r²SCAN run on intermetallic Ni4Pd2Pt [Cmmm] finished: μ0M = 0.52 T, degree of spin polarisation at the Fermi energy = -57 %
r²SCAN run on MnCo2 [Cmmm] finished: μ0M = 2.30 T, degree of spin polarisation at the Fermi energy = 24 %